Computed values

| Compound | Case | Theory | Remark | a lattice parameter [Å] |
|---|---|---|---|---|
| zinc blende GaN doped with 4.17% In on the cation sites | stress-free, one quasi-random Ga46In2N48 cell | GGA-PBEsol | not checked against measurements | 4.518 |